Computed values

Ag2FeScO4 (space group No. 164) / r²SCAN+U / magnitude of C_Q(Sc) 15.0 MHz / frequency of the uppermost Sc NQR line 3.22 MHz